DFT results

1. the aqueous cleavage of the Ge-O bond of Ge(OH)2F-OSiH3 (a cluster model of SiGe's oxide) by H2O2 (keeping its O-O bond), 3 further explicit waters, etchant at 1 mol/L, associative path: r2SCAN-D4/SMD//B3LYP-D4 (remark: this method missed its lab check) Gibbs energy of the reactant complex relative to the separated reactants (25 °C) 13.7 kJ/mol, Gibbs energy of the first transition state relative to the separated reactants (Ge-O forms and H transfer, 25 °C) 14.8 kJ/mol, Gibbs energy of the first intermediate relative to the separated reactants (adduct, 25 °C) 7.4 kJ/mol, Gibbs energy of the second transition state relative to the separated reactants (H transfer, 25 °C) 22.0 kJ/mol, Gibbs energy of the second intermediate relative to the separated reactants (adduct, 25 °C) 26.1 kJ/mol, Gibbs energy of the third transition state relative to the separated reactants (Ge-O breaks, 25 °C) 41.2 kJ/mol
2. Ge–O bond cleavage in GeH(GeH₃)₂–OH (germanium cluster model) by HCl in aqueous solution, 3 additional explicit water molecules, 1 M preassociated etchant, associative pathway: ωB97M-V/C-PCM//B3LYP-D4 (remark: this method missed its lab check) Gibbs energy of the reactant complex relative to the separated reactants (25 °C) 12.7 kJ/mol, Gibbs energy of the first transition state relative to the separated reactants (Ge-Cl forms and 2 H transfers, 25 °C) 18.9 kJ/mol, Gibbs energy of the intermediate relative to the separated reactants (adduct, 25 °C) -13.5 kJ/mol, Gibbs energy of the product complex relative to the separated reactants (25 °C) -13.2 kJ/mol
3. aqueous-phase Si–N bond cleavage by H2O in the silicon nitride model cluster Si(NH₂)₂F-N(SiH₃)₂, pure water, 3 explicit water molecules added, via the associative pathway: LC-ωPBE-D3(BJ)/SMD//B3LYP-D4 (remark: this method missed its lab check) Gibbs energy of the reactant complex relative to the separated reactants (25 °C) 21.2 kJ/mol, Gibbs energy of the first intermediate relative to the separated reactants (adduct, 25 °C) 46.7 kJ/mol, Gibbs energy of the second transition state relative to the separated reactants (3 H transfers, 25 °C) 62.4 kJ/mol, Gibbs energy of the second intermediate relative to the separated reactants (adduct, 25 °C) -15.0 kJ/mol, Gibbs energy of the third transition state relative to the separated reactants (H transfer, 25 °C) 21.7 kJ/mol, Gibbs energy of the third intermediate relative to the separated reactants (adduct, 25 °C) 18.4 kJ/mol
4. aqueous oxidation of the Si-H bond of Si(BH3⁻)(SiH3)(OH)-H (a cluster model of silicon with boron) by peracetic acid, one-step oxidation, [etchant] = 1 M, 3 extra explicit H2O: ωB97M-V/C-PCM//B3LYP-D4 (remark: this method missed its lab check) Gibbs energy of the reactant complex relative to the separated reactants (25 °C) 24.0 kJ/mol, Gibbs energy of the transition state relative to the separated reactants (Si-O forms, H-O forms, Si-H breaks and O-O breaks, 25 °C) 106.5 kJ/mol, Gibbs energy of the product complex relative to the separated reactants (25 °C) -427.8 kJ/mol
5. breaking of the Zr-O bond in a cluster model of ZrO₂, ZrF₃-OZr(OH)₃, by aqueous H₂O₂ along a pathway that preserves the latter's O-O bond, 3 added explicit waters, c(etchant) = 1 mol/L, via initial addition of the new group to the metal: r2SCAN-D4/SMD//B3LYP-D4 (remark: this method missed its lab check; includes the metal's uptake of water; the metal may hold too few waters; forms with a further bridge, which can be much lower, were left out) Gibbs energy of the reactant complex relative to the separated reactants (25 °C) -64.8 kJ/mol, Gibbs energy of the first transition state relative to the separated reactants (Zr-O forms, 25 °C) -34.5 kJ/mol, Gibbs energy of the first intermediate relative to the separated reactants (with the bond whole and a new group other than water on the metal, 25 °C) -64.5 kJ/mol, Gibbs energy of the second transition state relative to the separated reactants (H transfer, 25 °C) -66.9 kJ/mol, Gibbs energy of the second intermediate relative to the separated reactants (with the bond whole and a new group other than water on the metal, 25 °C) -104.5 kJ/mol, Gibbs energy of the third intermediate relative to the separated reactants (with the bond whole and a new group other than water on the metal, 25 °C) -109.1 kJ/mol
6. the aqueous cleavage of the Al-O bond of [AlF2(H2O)3-OH2]⁺ by water, 3 further explicit waters, in pure water, water exchange: DLPNO-CCSD(T)/CBS//B3LYP-D4 plus ωB97M-V/SMD solvation (remark: this method missed its lab check) Gibbs energy of the reactant complex relative to the separated reactants (25 °C) 1.6 kJ/mol, Gibbs energy of the transition state relative to the separated reactants (Al-O breaks, 25 °C) 30.9 kJ/mol, Gibbs energy of the product complex relative to the separated reactants (25 °C) -0.2 kJ/mol
7. reaction of the F⁻ anion with the silicon nitride model compound Si(NH₂)(OH)₂-NHSiH₃ to break the Si–N bond under aqueous conditions, 3 extra explicit H2O, [etchant] = 1 M, associative pathway: PBE0-D3(BJ)/SMD//B3LYP-D4 (remark: this method missed its lab check) Gibbs energy of the reactant complex relative to the separated reactants (25 °C) 14.6 kJ/mol, Gibbs energy of the first transition state relative to the separated reactants (Si-F forms, 25 °C) 47.7 kJ/mol, Gibbs energy of the first intermediate relative to the separated reactants (adduct, 25 °C) 37.8 kJ/mol, Gibbs energy of the second transition state relative to the separated reactants (H transfer, 25 °C) 65.3 kJ/mol, Gibbs energy of the second intermediate relative to the separated reactants (adduct, 25 °C) 59.5 kJ/mol, Gibbs energy of the third transition state relative to the separated reactants (H transfer, 25 °C) 61.5 kJ/mol
8. SiGe cluster model Ge(SiH₃)₂(OH)-H undergoing Ge-H oxidation by H₂O₂ in water, one-step oxidation, [etchant] = 1 M, 3 extra explicit H2O: PBE0-D3(BJ)/SMD//B3LYP-D4 (remark: this method missed its lab check) Gibbs energy of the reactant complex relative to the separated reactants (25 °C) 16.6 kJ/mol, Gibbs energy of the transition state relative to the separated reactants (Ge-O forms, H-O forms, Ge-H breaks, O-O breaks and 3 H transfers, 25 °C) 119.6 kJ/mol, Gibbs energy of the product complex relative to the separated reactants (25 °C) -362.1 kJ/mol
9. the aqueous oxidation of the Ge-Ge bond of GeHF2-GeH3 (a cluster model of germanium) by H2O2, 3 further explicit waters, etchant at 1 mol/L, multistep oxidation: r2SCAN-D4/SMD//B3LYP-D4 (remark: this method missed its lab check) Gibbs energy of the reactant complex relative to the separated reactants (25 °C) 19.8 kJ/mol, Gibbs energy of the first transition state relative to the separated reactants (Ge-O forms and 2 H transfers, 25 °C) 40.4 kJ/mol, Gibbs energy of the intermediate relative to the separated reactants (adduct, 25 °C) 32.8 kJ/mol, Gibbs energy of the second transition state relative to the separated reactants (Ge-O forms, Ge-Ge breaks, O-O breaks and H transfer, 25 °C) 68.7 kJ/mol, Gibbs energy of the product complex relative to the separated reactants (25 °C) -358.3 kJ/mol
10. reaction of Si(SiH₃)(OH)₂-SiH₃ with H₂O₂/NH₃ in water (Si-Si bond oxidation, silicon cluster model), 1 mol dm⁻³ preassociated etchant, 3 further water molecules treated explicitly, oxidation in more than one elementary step: ωB97M-V/SMD//B3LYP-D4 (remark: this method missed its lab check) Gibbs energy of the reactant complex relative to the separated reactants (25 °C) 17.2 kJ/mol, Gibbs energy of the first transition state relative to the separated reactants (Si-O forms, 25 °C) 50.4 kJ/mol, Gibbs energy of the intermediate relative to the separated reactants (adduct, 25 °C) 24.7 kJ/mol, Gibbs energy of the second transition state relative to the separated reactants (Si-O forms, Si-Si breaks, O-O breaks and H transfer, 25 °C) 43.6 kJ/mol, Gibbs energy of the product complex relative to the separated reactants (25 °C) -531.5 kJ/mol
11. aqueous cleavage of the Si-F bond of Si(OH)3-F by water (helped by NH4⁺), 3 extra explicit H2O, [etchant] = 1 M, associative pathway: DLPNO-CCSD(T)/CBS//B3LYP-D4 plus ωB97M-V/SMD solvation (remark: this method missed its lab check) Gibbs energy of the reactant complex relative to the separated reactants (25 °C) 16.3 kJ/mol, Gibbs energy of the first transition state relative to the separated reactants (Si-O forms, 25 °C) 45.6 kJ/mol, Gibbs energy of the first intermediate relative to the separated reactants (adduct, 25 °C) 43.8 kJ/mol, Gibbs energy of the second intermediate relative to the separated reactants (adduct, 25 °C) 58.9 kJ/mol, Gibbs energy of the third transition state relative to the separated reactants (Si-F breaks and 2 H transfers, 25 °C) 89.8 kJ/mol, Gibbs energy of the product complex relative to the separated reactants (25 °C) 48.1 kJ/mol
12. SiH₂(OH)-SiH₂SiH₃ + CH3CO3H reaction (aqueous Si-Si oxidation, cluster model of Si), 1 M etchant, +3 explicit H2O, multi-step oxidation: ωB97M-V/C-PCM//B3LYP-D4 (remark: this method missed its lab check) Gibbs energy of the reactant complex relative to the separated reactants (25 °C) 26.5 kJ/mol, Gibbs energy of the first transition state relative to the separated reactants (Si-O forms and 3 H transfers, 25 °C) 81.1 kJ/mol, Gibbs energy of the intermediate relative to the separated reactants (adduct, 25 °C) 73.5 kJ/mol, Gibbs energy of the second transition state relative to the separated reactants (Si-O forms, Si-Si breaks and O-O breaks, 25 °C) 92.7 kJ/mol, Gibbs energy of the product complex relative to the separated reactants (25 °C) -511.1 kJ/mol
13. splitting of the silicon model compound Si(SiH₃)F₂-SiH₃ at the Si-Si bond by NH₃ in water, 3 extra explicit H2O, [etchant] = 1 M, associative pathway: LC-ωPBE-D3(BJ)/SMD//B3LYP-D4 (remark: this method missed its lab check) Gibbs energy of the reactant complex relative to the separated reactants (25 °C) 26.7 kJ/mol, Gibbs energy of the first transition state relative to the separated reactants (Si-N forms and Si-O forms, 25 °C) 67.2 kJ/mol, Gibbs energy of the first intermediate relative to the separated reactants (adduct, 25 °C) 37.1 kJ/mol, Gibbs energy of the second transition state relative to the separated reactants (Si-Si breaks, 25 °C) 103.3 kJ/mol, Gibbs energy of the second intermediate relative to the separated reactants (with the bond broken and a new group on the center, 25 °C) 96.4 kJ/mol, Gibbs energy of the product complex relative to the separated reactants (25 °C) -97.4 kJ/mol
14. SiH(SiH₃)₂-H + Br₂ reaction (aqueous Si-H oxidation, cluster model of Si), one-step oxidation, [etchant] = 1 M, 3 extra explicit H2O: ωB97M-V/SMD//B3LYP-D4 (remark: this method missed its lab check) Gibbs energy of the reactant complex relative to the separated reactants (25 °C) 26.7 kJ/mol, Gibbs energy of the product complex relative to the separated reactants (25 °C) -218.1 kJ/mol
15. aqueous cleavage of the Si-O bond of SiF3-OSi(CH3)3 (a cluster model of a silylated oxide or low-k film) by water (helped by H3PO4), 3 extra explicit H2O, [etchant] = 1 M, associative pathway: ωB97M-V/SMD//B3LYP-D4 (remark: this method missed its lab check) Gibbs energy of the reactant complex relative to the separated reactants (25 °C) 30.1 kJ/mol, Gibbs energy of the first transition state relative to the separated reactants (Si-O forms, 25 °C) 47.2 kJ/mol, Gibbs energy of the first intermediate relative to the separated reactants (adduct, 25 °C) 25.7 kJ/mol, Gibbs energy of the second intermediate relative to the separated reactants (adduct, 25 °C) 24.9 kJ/mol, Gibbs energy of the third transition state relative to the separated reactants (H transfer, 25 °C) 47.2 kJ/mol, Gibbs energy of the third intermediate relative to the separated reactants (adduct, 25 °C) 43.0 kJ/mol
16. wet-etch step in which aqueous OH⁻ breaks the Zr-O bond of the ZrO₂ cluster model Zr(OH)₂F-OZr(OH)₃, 3 additional explicit water molecules, 1 M etchant, hydrolysis: r2SCAN-D4/SMD//B3LYP-D4 (remark: this method missed its lab check; includes the metal's uptake of water; the metal may hold too few waters; forms with a further bridge, which can be much lower, were left out) Gibbs energy of the reactant complex relative to the separated reactants (25 °C) -99.2 kJ/mol, Gibbs energy of the transition state relative to the separated reactants (Zr-O breaks, 25 °C) -52.5 kJ/mol, Gibbs energy of the product complex relative to the separated reactants (25 °C) -84.1 kJ/mol
17. aqueous cleavage of the Si-N bond of Si(OPO(OH)2)(OH)2-NHSiH3 (a cluster model of nitride in phosphoric acid) by HF2⁻, 3 extra explicit H2O, [etchant] = 1 M, associative pathway: r2SCAN-D4/SMD//B3LYP-D4 (remark: this method missed its lab check) Gibbs energy of the reactant complex relative to the separated reactants (25 °C) -37.3 kJ/mol, Gibbs energy of the first transition state relative to the separated reactants (Si-F forms and H transfer, 25 °C) -8.9 kJ/mol, Gibbs energy of the first intermediate relative to the separated reactants (adduct, 25 °C) -43.9 kJ/mol, Gibbs energy of the second transition state relative to the separated reactants (3 H transfers, 25 °C) -25.0 kJ/mol, Gibbs energy of the second intermediate relative to the separated reactants (adduct, 25 °C) -58.9 kJ/mol, Gibbs energy of the third transition state relative to the separated reactants (Si-N breaks, 25 °C) -44.4 kJ/mol
18. Si–Si bond scission in Si(SiH₃)(OH)₂-SiH₃ (Si cluster model) by aqueous F⁻ in the presence of NH₄⁺, 3 additional explicit water molecules, 1 M preassociated etchant, associative pathway: r2SCAN-D4/SMD//B3LYP-D4 (remark: this method missed its lab check) Gibbs energy of the reactant complex relative to the separated reactants (25 °C) 5.2 kJ/mol, Gibbs energy of the first transition state relative to the separated reactants (Si-F forms, 25 °C) 37.6 kJ/mol, Gibbs energy of the first intermediate relative to the separated reactants (adduct, 25 °C) 28.4 kJ/mol, Gibbs energy of the second transition state relative to the separated reactants (Si-Si breaks, 25 °C) 45.2 kJ/mol, Gibbs energy of the second intermediate relative to the separated reactants (with the bond broken and a new group on the center, 25 °C) 24.8 kJ/mol, Gibbs energy of the third transition state relative to the separated reactants (H transfer, 25 °C) 21.1 kJ/mol
19. Ge–H bond-breaking reaction between the OH⁻ anion and the Ge model cluster Ge(GeH₃)₂(OH)-H with water as solvent, 3 extra explicit H2O, [etchant] = 1 M, associative pathway: r2SCAN-D4/SMD//B3LYP-D4 (remark: this method missed its lab check) Gibbs energy of the reactant complex relative to the separated reactants (25 °C) 6.9 kJ/mol, Gibbs energy of the first transition state relative to the separated reactants (Ge-O forms and H transfer, 25 °C) 32.4 kJ/mol, Gibbs energy of the first intermediate relative to the separated reactants (adduct, 25 °C) 28.3 kJ/mol, Gibbs energy of the second intermediate relative to the separated reactants (with the bond broken and a new group on the center, 25 °C) 80.9 kJ/mol, Gibbs energy of the third transition state relative to the separated reactants (H transfer, 25 °C) 74.9 kJ/mol, Gibbs energy of the product complex relative to the separated reactants (25 °C) -16.7 kJ/mol
20. aqueous-phase scission of the germanium–silicon bond in Ge(SiH₃)(OH)₂-SiH₃ (a molecular model for SiGe) by HF, 3 extra explicit H2O, [etchant] = 1 M, associative pathway: ωB97M-V/SMD//B3LYP-D4 (remark: this method missed its lab check) Gibbs energy of the reactant complex relative to the separated reactants (25 °C) 15.0 kJ/mol, Gibbs energy of the first intermediate relative to the separated reactants (adduct, 25 °C) 54.1 kJ/mol, Gibbs energy of the second transition state relative to the separated reactants (Ge-Si breaks, 25 °C) 148.5 kJ/mol, Gibbs energy of the second intermediate relative to the separated reactants (with the bond broken and a new group on the center, 25 °C) 141.9 kJ/mol, Gibbs energy of the product complex relative to the separated reactants (25 °C) -25.0 kJ/mol
21. aqueous oxidation of the Si-Si bond of SiF-Si at a corner of a ten-atom cage cut from silicon and capped with H, as on a (111) face (a cluster model of silicon) by HO2⁻, 1 M etchant, +3 explicit H2O, multi-step oxidation: ωB97M-V/SMD//B3LYP-D4 (remark: this method missed its lab check) Gibbs energy of the reactant complex relative to the separated reactants (25 °C) 15.7 kJ/mol, Gibbs energy of the first transition state relative to the separated reactants (Si-O forms and H transfer, 25 °C) 45.0 kJ/mol, Gibbs energy of the first intermediate relative to the separated reactants (adduct, 25 °C) -12.3 kJ/mol, Gibbs energy of the second intermediate relative to the separated reactants (with the bond broken and a new group on the center, 25 °C) 3.5 kJ/mol, Gibbs energy of the third transition state relative to the separated reactants (Si-O forms, O-O breaks and H transfer, 25 °C) 47.8 kJ/mol, Gibbs energy of the product complex relative to the separated reactants (25 °C) -508.3 kJ/mol
22. the aqueous cleavage of the Si-H bond of Si(OH)2F-H by F⁻, 3 further explicit waters, etchant at 1 mol/L, associative path: LC-ωPBE-D3(BJ)/SMD//B3LYP-D4 (remark: this method missed its lab check) Gibbs energy of the reactant complex relative to the separated reactants (25 °C) 14.7 kJ/mol, Gibbs energy of the first transition state relative to the separated reactants (Si-F forms, 25 °C) 24.2 kJ/mol, Gibbs energy of the first intermediate relative to the separated reactants (adduct, 25 °C) 8.0 kJ/mol, Gibbs energy of the second transition state relative to the separated reactants (Si-H breaks, 25 °C) 84.9 kJ/mol, Gibbs energy of the second intermediate relative to the separated reactants (with the bond broken and a new group on the center, 25 °C) 70.3 kJ/mol, Gibbs energy of the third transition state relative to the separated reactants (2 H transfers, 25 °C) 70.9 kJ/mol
23. the aqueous cleavage of the Si-C bond of SiF3-CH2SiH3 (a cluster model of SiC or SiCO) by water, 3 further explicit waters, in pure water, associative path: DLPNO-CCSD(T)/CBS//B3LYP-D4 plus ωB97M-V/SMD solvation (remark: this method missed its lab check) Gibbs energy of the reactant complex relative to the separated reactants (25 °C) 22.7 kJ/mol, Gibbs energy of the first transition state relative to the separated reactants (Si-O forms, 25 °C) 40.3 kJ/mol, Gibbs energy of the first intermediate relative to the separated reactants (adduct, 25 °C) 31.4 kJ/mol, Gibbs energy of the second transition state relative to the separated reactants (H transfer, 25 °C) 41.1 kJ/mol, Gibbs energy of the second intermediate relative to the separated reactants (adduct, 25 °C) 35.7 kJ/mol, Gibbs energy of the third transition state relative to the separated reactants (Si-C breaks and H transfer, 25 °C) 164.6 kJ/mol
24. Si(GeH₃)(OH)₂-GeH₃ + Cl₂ reaction in water (Si–Ge bond oxidation, cluster model of SiGe), one-step oxidation, [etchant] = 1 M, 3 extra explicit H2O: ωB97M-V/C-PCM//B3LYP-D4 (remark: this method missed its lab check) Gibbs energy of the reactant complex relative to the separated reactants (25 °C) 18.9 kJ/mol, Gibbs energy of the transition state relative to the separated reactants (Si-Cl forms, Ge-Cl forms, Si-Ge breaks and Cl-Cl breaks, 25 °C) 85.6 kJ/mol, Gibbs energy of the product complex relative to the separated reactants (25 °C) -355.7 kJ/mol
25. aqueous-phase scission of the silicon–germanium bond in SiH(GeH₃)₂-GeH₃ (a molecular model for SiGe) by the F⁻ ion, 3 extra explicit H2O, [etchant] = 1 M, associative pathway: PBE0-D3(BJ)/SMD//B3LYP-D4 (remark: this method missed its lab check) Gibbs energy of the reactant complex relative to the separated reactants (25 °C) 37.3 kJ/mol, Gibbs energy of the first transition state relative to the separated reactants (Si-F forms, 25 °C) 76.5 kJ/mol, Gibbs energy of the first intermediate relative to the separated reactants (adduct, 25 °C) 60.2 kJ/mol, Gibbs energy of the second intermediate relative to the separated reactants (with the bond broken and a new group on the center, 25 °C) 85.0 kJ/mol, Gibbs energy of the third transition state relative to the separated reactants (Si-O forms and H transfer, 25 °C) 103.9 kJ/mol, Gibbs energy of the product complex relative to the separated reactants (25 °C) 20.3 kJ/mol
26. aqueous cleavage of the Si-H bond of Si(BH3⁻)(SiH3)(OH)-H (a cluster model of silicon with boron) by OH⁻, 3 extra explicit H2O, [etchant] = 1 M, associative pathway: PBE0-D3(BJ)/SMD//B3LYP-D4 (remark: this method missed its lab check; continuum solvation is poor at so high a charge) Gibbs energy of the reactant complex relative to the separated reactants (25 °C) 18.6 kJ/mol, Gibbs energy of the first transition state relative to the separated reactants (Si-O forms, 25 °C) 75.7 kJ/mol, Gibbs energy of the first intermediate relative to the separated reactants (adduct, 25 °C) 71.2 kJ/mol, Gibbs energy of the second transition state relative to the separated reactants (Si-H breaks, 25 °C) 77.6 kJ/mol, Gibbs energy of the second intermediate relative to the separated reactants (with the bond broken and a new group on the center, 25 °C) 31.6 kJ/mol, Gibbs energy of the third transition state relative to the separated reactants (H transfer, 25 °C) 37.9 kJ/mol
27. aqueous cleavage of the Si-C bond of Si(OH)3-CH2OH (a cluster model of a low-k film, as made or after a plasma) by acid hydrolysis with H3O⁺, reactants plus 3 explicit H2O, etchant conc. 1 M, dissociative mechanism: ωB97M-V/SMD//B3LYP-D4 (remark: this method missed its lab check; probably too high, as the hydronium must stay beside the bond) Gibbs energy of the reactant complex relative to the separated reactants (25 °C) 27.6 kJ/mol, Gibbs energy of the first transition state relative to the separated reactants (Si-C breaks and H transfer, 25 °C) 186.8 kJ/mol, Gibbs energy of the intermediate relative to the separated reactants (with the bond broken and nothing in its place, 25 °C) 120.2 kJ/mol, Gibbs energy of the product complex relative to the separated reactants (25 °C) -82.2 kJ/mol
28. Ge–H bond cleavage by F⁻ in the germanium cluster model GeH(GeH₃)₂–H in aqueous solution, reactants plus 6 explicit H2O, etchant conc. 1 M, direct non-adduct route: r2SCAN-D4/SMD//B3LYP-D4 (remark: this method missed its lab check) Gibbs energy of the reactant complex relative to the separated reactants (25 °C) 23.4 kJ/mol, Gibbs energy of the transition state relative to the separated reactants (Ge-F forms, Ge-H breaks and H transfer, 25 °C) 144.3 kJ/mol, Gibbs energy of the product complex relative to the separated reactants (25 °C) 46.9 kJ/mol
29. aqueous cleavage of the Si-O bond of Si(CH=CH2)(OH)2-OSiH3 (a cluster model of a low-k film or a silane's monolayer) by F⁻, 3 extra explicit H2O, [etchant] = 1 M, associative pathway: DLPNO-CCSD(T)/CBS//B3LYP-D4 plus ωB97M-V/SMD solvation (remark: this method missed its lab check) Gibbs energy of the reactant complex relative to the separated reactants (25 °C) 20.6 kJ/mol, Gibbs energy of the first transition state relative to the separated reactants (Si-F forms, 25 °C) 44.2 kJ/mol, Gibbs energy of the intermediate relative to the separated reactants (adduct, 25 °C) 35.9 kJ/mol, Gibbs energy of the second transition state relative to the separated reactants (Si-O breaks, 25 °C) 63.5 kJ/mol, Gibbs energy of the product complex relative to the separated reactants (25 °C) 33.0 kJ/mol
30. the aqueous cleavage of the Si-O bond of SiH3-OSiH3 (a cluster model of hydrogen silsesquioxane) by water, 3 further explicit waters, in pure water, associative path: PBE0-D3(BJ)/SMD//B3LYP-D4 (remark: this method missed its lab check) Gibbs energy of the reactant complex relative to the separated reactants (25 °C) 23.5 kJ/mol, Gibbs energy of the intermediate relative to the separated reactants (adduct, 25 °C) 79.4 kJ/mol, Gibbs energy of the product complex relative to the separated reactants (25 °C) 24.0 kJ/mol
31. aqueous cleavage of the Si-O bond of SiF-O at a corner of the cage Si4O6, whose other corners bear H (a cluster model of SiO2) by HF, 3 extra explicit H2O, [etchant] = 1 M, associative pathway: ωB97M-V/C-PCM//B3LYP-D4 (remark: this method missed its lab check) Gibbs energy of the reactant complex relative to the separated reactants (25 °C) 28.7 kJ/mol, Gibbs energy of the first transition state relative to the separated reactants (Si-F forms and H transfer, 25 °C) 43.0 kJ/mol, Gibbs energy of the intermediate relative to the separated reactants (adduct, 25 °C) 22.0 kJ/mol, Gibbs energy of the second transition state relative to the separated reactants (Si-O breaks and H transfer, 25 °C) 12.3 kJ/mol, Gibbs energy of the product complex relative to the separated reactants (25 °C) -50.9 kJ/mol
32. the aqueous cleavage of the Si-N bond of SiF3-NH2 (a cluster model of silicon nitride) by HF2⁻, 3 further explicit waters, etchant at 1 mol/L, associative path: ωB97M-V/SMD//B3LYP-D4 (remark: this method missed its lab check) Gibbs energy of the reactant complex relative to the separated reactants (25 °C) 28.3 kJ/mol, Gibbs energy of the first intermediate relative to the separated reactants (adduct, 25 °C) -21.4 kJ/mol, Gibbs energy of the second transition state relative to the separated reactants (2 H transfers, 25 °C) -9.0 kJ/mol, Gibbs energy of the second intermediate relative to the separated reactants (adduct, 25 °C) -45.8 kJ/mol, Gibbs energy of the third transition state relative to the separated reactants (Si-O forms, 25 °C) -35.4 kJ/mol, Gibbs energy of the third intermediate relative to the separated reactants (adduct, 25 °C) -81.0 kJ/mol